Computed values

Formula & Space group & System & Functional & Remark & Result \\
\hline
InGaZnO4 & R3m & +1.5% shear strain between [11-20] and [1-100] & DFT (r2SCAN) & - & energy relative to the unstrained cell 0.479 meV/atom; shear stress 0.869 GPa \\
Cs3 Os1 S4 & I4/mmm & - & MACE-MPA-0 (machine-learned potential) & doubtful: it relaxed to a cell whose proportions differ from the given one's by over 8% & shear modulus (Hill average) 6.09 GPa; Young's modulus (Hill average) 16.56 GPa; elastic constant C11 39.90 GPa; elastic constant C12 21.68 GPa; elastic constant C13 12.05 GPa; elastic constant C33 20.97 GPa \\
C2 Co6 Ga1 Mg1 & Fm$\bar{3}$m & uniaxially strained by -3% along [111] & DFT (r2SCAN) & - & theoretical band gap 0.00 eV \\
Ne & Fm$\bar{3}$m & - & HISS & doubtful & hole mass (harmonic mean over directions) 5.740 m_e \\